hexagonal V3ScB8 [P6/mmm, hexagonal], neutral vanadium-on-Sc antisite, 48-atom supercell, elemental reference states by optB86b-vdW (remark: doubtful: it includes the strain energy of another functional's geometry) => defect formation energy 1.04 eV
tetragonal Ga2MoNb2 [P4/mbm, tetragonal], neutral O_i defect, 30-atom supercell, elemental reference states by r2SCAN+D3(BJ)-ATM => defect formation energy -2.43 eV
WMo3S4Te4 [Cm], neutral S vacancy (site 2 of 4), 24-atom cell, from the pure elements by rVV10 => defect formation energy 3.43 eV
orthorhombic CdPb4S5 [Immm, orthorhombic], neutral V_Pb defect (site 2 of 2), 30-atom supercell, elemental reference states by MACE-MPA-0 (machine-learned potential) => defect formation energy 1.65 eV